First-principles data

We ran r2SCAN on PbP₂O₆ (P2₁/c, no. 14) and found that its mean Bader charge (Pb) is 1.59 e, its mean Bader charge (P) is 3.87 e and its mean Bader charge (O) is -1.56 e.

We ran r2SCAN on TaCrSi (P-62m, no. 189) and found that its absorption of a small sphere in water (400 to 700 nm) is 9.2 μm²/μm³ and its absorption of a small sphere in water (700 to 1350 nm) is 2.5 μm²/μm³.

We ran r2SCAN+rVV10 on TbH₂Br (R-3m, no. 166) and found that its field gradient Vzz (Br) is 3.67 ×10²¹ V/m², its field gradient's asymmetry (Br) is 0.00, its quadrupole coupling size (Br) is 27.4 MHz and its highest NQR line (Br) is 13.7 MHz.

We ran r2SCAN on Ba₃Zn₁₁ (Immm, no. 71) and found that its mean Bader basin volume (Ba) is 29.1 Å³ and its mean Bader basin volume (Zn) is 20.8 Å³.

We ran r2SCAN on Y₆AgIn₂ (P4₂/mnm, no. 136) and found that its electrons per atom (filled shells, In 5p) is 2.6 and its band centre from the Fermi level (filled shells, In 5p) is -1.79 eV.

We ran r2SCAN on Ag₇VF₁₂ (R-3, no. 148) and found that its nearest neighbours (V–F) is 1.81 Å and its nearest neighbours (Ag–F) is 2.20 Å.

We ran r2SCAN on Ba2Pd3P (Pmm2) and found that its bulk modulus is 63 GPa.

We ran r2SCAN+U on Na₃V(SO₄)₃ (P-1, no. 2) and found that its shear modulus is 22.7 GPa, its Young's modulus is 58.1 GPa, its Poisson ratio is 0.28, its density is 2.88 g/cm³, its hydrostatic bulk modulus is 42.7 GPa and its universal anisotropy index is 0.61.

We ran r2SCAN+rVV10 on Tl₃Ho₂TmSe₆ (C2/m, no. 12) and found that its nearest neighbours (Tm–Se) is 2.83 Å, its nearest neighbours (Ho–Se) is 2.84 Å and its nearest neighbours (Tl–Se) is 3.28 Å.

We ran r2SCAN+U on La₂Ni₂O₅ (P4₂/m, no. 84) and found that its distance to the next valence band is 0.00 eV.

We ran r2SCAN on La₃RuPt (P2₁/c, no. 14) and found that its states at the Fermi level is 0.83 per eV per atom.

When Pt₂Te₃ (R-3c, no. 167) is calculated with r2SCAN+rVV10, the mean interband ε2 from 800 to 2500 nm is 39.

When Sr₂Co₂Ge₂C (C2/m, no. 12) is calculated with r2SCAN, the plasma frequency is 2.26 eV, the rms Fermi velocity is 2.82 ×10⁵ m/s, the resistivity times mean free path is 29.4 ×10⁻¹⁶ Ω m², the lowest plasma frequency is 1.79 eV, the highest plasma frequency is 2.47 eV and the resistivity times mean free path along best axis is 24.8 ×10⁻¹⁶ Ω m².

When In2NpO6 (P42/mnm) is calculated with r2SCAN+U, the nearest neighbours (Np–O) is 2.07 Å and the nearest neighbours (In–O) is 2.14 Å.

When In3Ga2Sn2 (C2/m) is calculated with r2SCAN, the electrons per atom (filled shells, In 5s) is 1.3, the band centre from the Fermi level (filled shells, In 5s) is -4.49 eV, the electrons per atom (filled shells, In 5p) is 1.6, the band centre from the Fermi level (filled shells, In 5p) is -3.71 eV, the electrons per atom (filled shells, Ga 4s) is 1.2 and the band centre from the Fermi level (filled shells, Ga 4s) is -5.90 eV.

We ran r2SCAN+rVV10 on Ag₃ThI₈ (R-3m, no. 166) and found that its calculated band gap is 0.0 eV.

We ran r2SCAN+U on Li3TiV2O6 (P-1) and found that its distance to the next valence band of its spin is 0.21 eV.

We ran r2SCAN on Cd₂PtPuO₆ (C2/m, no. 12) and found that its sizes of spin moments (with spin-orbit coupling, Pu) is 1.90 μB.

When W₂Ni₈Pt (C2/m, no. 12) is calculated with r2SCAN, the mean Bader charge (W) is 0.94 e, the mean Bader charge (Ni) is -0.12 e and the mean Bader charge (Pt) is -0.91 e.

When CuZnIrO4 (Imma) is calculated with HSE06, the calculated least direct gap is 1.36 eV.

When C₇H₇ClO₂S (P2₁/c, no. 14) is calculated with r2SCAN+rVV10, the mean Bader basin volume (C) is 8.9 Å³, the mean Bader basin volume (H) is 5.9 Å³, the mean Bader basin volume (O) is 13.3 Å³, the mean Bader basin volume (S) is 27.8 Å³ and the mean Bader basin volume (Cl) is 30.2 Å³.

When La₂FeSn₄ (Amm2, no. 38) is calculated with r2SCAN, the plasma frequency is 2.01 eV, the rms Fermi velocity is 3.06 ×10⁵ m/s, the resistivity times mean free path is 40.5 ×10⁻¹⁶ Ω m², the lowest plasma frequency is 1.35 eV, the highest plasma frequency is 2.90 eV and the resistivity times mean free path along best axis is 21.0 ×10⁻¹⁶ Ω m².

We ran r2SCAN on lanarkite-type Pb₂O(SeO₄) and found that its electrons per atom (filled shells, Pb 6s) is 1.8, its band centre from the valence band top (filled shells, Pb 6s) is -5.24 eV, its electrons per atom (filled shells, Pb 6p) is 0.9, its band centre from the valence band top (filled shells, Pb 6p) is -2.77 eV, its electrons per atom (filled shells, Se 4p) is 1.4 and its band centre from the valence band top (filled shells, Se 4p) is -6.04 eV.

We ran r2SCAN+rVV10 on SrAgBiSe₃ (P2₁/m, no. 11) and found that its elastic constant (C11) is 54.8 GPa, its elastic constant (C12) is 31.6 GPa, its elastic constant (C13) is 33.6 GPa, its elastic constant (C22) is 93.6 GPa, its elastic constant (C23) is 30.6 GPa and its elastic constant (C33) is 84.3 GPa.